Computed values

## rubidium strontium calcium arsenide (Rb$_2$SrCaAs$_2$) [P$\bar{4}$m2]
DD-r2SCANH results
computed widest gap in the density of states around E$_F$: 2.348 eV
computed energy of the lowest unoccupied state relative to the highest occupied state: 2.348 eV